{"formula": "CaRuFeSi2", "sg": "I-4m2", "case": "neutral silicon vacancy defect, cell size N_atoms = 25", "xc": "DFT-r2SCAN", "spin polarization near EF [%]": -22.08, "total spin moment per cell [μ_B]": 8.625, "highest spin magnetic moment among all atomic sites [μ_B]": 2.655}
{"formula": "FeNi7", "sg": "I4/mmm", "case": "neutral hydrogen in an interstitial position, cell size N_atoms = 32", "xc": "DFT-r2SCAN", "remark": "doubtful: the average over energy may be far from the value at the Fermi level itself, and can even change the other way", "spin polarization near EF [%]": -67.71}
{"formula": "calcite-type titanium borate", "case": "neutral oxygen vacancy defect, cell size N_atoms = 40", "xc": "DFT-r2SCAN", "spin polarization near EF [%]": 99.00, "total spin moment per cell [μ_B]": 8, "highest spin magnetic moment among all atomic sites [μ_B]": 0.823}
{"formula": "MnNiSn", "sg": "F-43m", "case": "(110) slab, 10.2 Å thick film", "xc": "DFT-r2SCAN", "remark": "doubtful", "spin polarization near EF [%]": 5.96}
{"formula": "copper molybdate-III", "sg": "P-1", "case": "ruthenium at the copper position, site fraction 1/4", "xc": "DFT-PBEsol", "remark": "not the ground state", "spin polarization near EF [%]": -51.14}
{"formula": "Y4Ru3Ni", "case": "(100) thin film, ≈7-Å-thick layer, film plane {110} in the underlying cubic frame, outermost Ni exchanged for Co", "xc": "DFT-PBEsol", "spin polarization near EF [%]": -28.05, "highest spin magnetic moment among all atomic sites [μ_B]": 1.030}
{"formula": "SmOF (samarium oxyfluoride)", "sg": "R-3m", "case": "(0001) slab, 6.4 Å thick film", "xc": "DFT-r2SCAN", "spin polarization near EF [%]": 100, "highest spin magnetic moment among all atomic sites [μ_B]": 4.965}
{"formula": "Ti2TaCo8Al", "sg": "Pmm2", "xc": "DFT-r2SCAN", "remark": "doubtful: two programs disagree under PBEsol", "spin polarization near EF [%]": -30.97}
{"formula": "Ru2CoCuAl2", "sg": "P4/mmm", "case": "(110) surface, 6.1 Å film", "xc": "DFT-r2SCAN", "spin polarization near EF [%]": -34.56, "highest spin magnetic moment among all atomic sites [μ_B]": 1.167}
{"formula": "SrPdAs", "sg": "P6_3/mmc", "case": "cobalt at the palladium position, site fraction 1/8", "xc": "WC", "spin polarization near EF [%]": -16.48, "total spin moment per cell [μ_B]": 2.608, "highest spin magnetic moment among all atomic sites [μ_B]": 1.651}
{"formula": "Sc3CoIn2", "sg": "P4/mmm", "case": "neutral Sc vacancy (12-fold site), 24-atom cell", "xc": "DFT-PBEsol", "spin polarization near EF [%]": -0.14, "total spin moment per cell [μ_B]": 1.995, "highest spin magnetic moment among all atomic sites [μ_B]": 0.732}
{"formula": "CmPd3", "case": "(111) thin film, approx. 7 Å thick, with Pb on the outermost Cm sites", "xc": "DFT-PBEsol", "spin polarization near EF [%]": -1.11, "highest spin magnetic moment among all atomic sites [μ_B]": 6.557}
{"formula": "FeCoNi4", "sg": "Pmm2", "case": "(110) slab, 6.0 Å thick film", "xc": "r2SCAN+rVV10", "remark": "doubtful", "spin polarization near EF [%]": -77.03}
{"formula": "B2 VRu", "sg": "Pm-3m", "case": "lutetium at the vanadium position, x_Lu = 25%", "xc": "DFT-PBEsol", "remark": "doubtful", "spin polarization near EF [%]": 11.32, "total spin moment per cell [μ_B]": 0.586, "highest spin magnetic moment among all atomic sites [μ_B]": 0.207}
{"formula": "VWGeSi3", "sg": "Amm2", "case": "(010) slab, 6.8 Å thick film", "xc": "DFT-r2SCAN", "spin polarization near EF [%]": -29.80, "highest spin magnetic moment among all atomic sites [μ_B]": 1.472}
{"formula": "CoAg", "sg": "P3m1", "case": "(11-20) slab, 4.0 Å thick film", "xc": "DFT-PBEsol", "remark": "doubtful", "spin polarization near EF [%]": -63.77}
{"formula": "Ru2RhCo3Al6", "sg": "P1", "case": "gallium at the cobalt position (site 1 of 3), site fraction 1/9", "xc": "TASK", "spin polarization near EF [%]": 2.57, "total spin moment per cell [μ_B]": 1.216, "highest spin magnetic moment among all atomic sites [μ_B]": 0.574}
{"formula": "HfTi2Al2", "case": "(100) film, about 7 Å thick (on the ordered crystal's own axes), with Mg for the outermost Al", "xc": "DFT-PBEsol", "spin polarization near EF [%]": -6.08, "highest spin magnetic moment among all atomic sites [μ_B]": 0.208}
{"formula": "Cr2Se3 (chromium(III) selenide)", "sg": "P-31c", "case": "zinc at the chromium position (site 2 of 3), site fraction 1/16", "xc": "SOGGA11", "remark": "doubtful: the average over energy may be far from the value at the Fermi level itself, and can even change the other way", "spin polarization near EF [%]": 79.79}
{"formula": "Li14Cu2O9", "sg": "P-3", "xc": "DFT-r2SCAN", "spin polarization near EF [%]": -91.70, "highest spin magnetic moment among all atomic sites [μ_B]": 0.600}
{"formula": "elpasolite Cs2NaErCl6", "case": "lanthanum at the erbium position, site fraction 1/4", "xc": "DFT-PBEsol", "spin polarization near EF [%]": -99.08, "total spin moment per cell [μ_B]": 9, "highest spin magnetic moment among all atomic sites [μ_B]": 2.842}
{"formula": "Fe3Co2Ni7", "sg": "C2", "case": "(001) slab, 18.1 Å thick film", "xc": "DFT-PBEsol", "remark": "doubtful", "spin polarization near EF [%]": -57.25}
{"formula": "Ra2ScPtO6", "sg": "Fm-3m", "case": "Ir substituting for Pt, 1 in 4", "xc": "v2-sregTM", "remark": "doubtful", "spin polarization near EF [%]": 12.93, "total spin moment per cell [μ_B]": 2.352}
{"formula": "NbRuCoAg", "sg": "Pmmm", "xc": "optB86b-vdW", "remark": "doubtful: the average over energy may be far from the value at the Fermi level itself, and can even change the other way", "spin polarization near EF [%]": -41.28}
{"formula": "CoNi2InSb", "sg": "P-6m2", "case": "mercury at the indium position, site fraction 1/6", "xc": "MS-PBEl", "spin polarization near EF [%]": -15.34, "highest spin magnetic moment among all atomic sites [μ_B]": 0.551}
{"formula": "Co6BSn2", "sg": "Fm-3m", "case": "(111) slab, 4.3 Å thick film", "xc": "DFT-PBEsol", "remark": "doubtful", "spin polarization near EF [%]": -62.81}
{"formula": "CmSe2", "sg": "P4/nmm", "xc": "DFT (LDA)", "remark": "doubtful", "spin polarization near EF [%]": -28.02}
{"formula": "Ir2Ni3Pt9Ag2", "sg": "I4/mmm", "xc": "DFT-PBEsol", "spin polarization near EF [%]": -15.45, "highest spin magnetic moment among all atomic sites [μ_B]": 0.672, "formation energy referenced to the P4/mmm phases of IrNi6Ag and IrPt6Ag [meV per atom]": -42.44}
{"formula": "MnCo2Ge", "sg": "Fm-3m", "case": "Re substituting for Mn, 1 in 8", "xc": "DFT-PBEsol", "remark": "doubtful: the average over energy may be far from the value at the Fermi level itself, and can even change the other way", "spin polarization near EF [%]": 42.96}
{"formula": "VFe4Al3", "sg": "P4/mmm", "xc": "DFT-PBEsol", "remark": "doubtful: the average over energy may be far from the value at the Fermi level itself, and can even change the other way", "spin polarization near EF [%]": -42.29}
{"formula": "Ba3Fe2SnO9", "sg": "P4/mmm", "case": "zinc at the iron position, site fraction 1/4", "xc": "DFT-r2SCAN", "remark": "doubtful", "spin polarization near EF [%]": -12.26}
{"formula": "Heusler MnCo2Sn", "xc": "DFT-PBEsol", "remark": "doubtful: the average over energy may be far from the value at the Fermi level itself, and can even change the other way", "spin polarization near EF [%]": 48.94}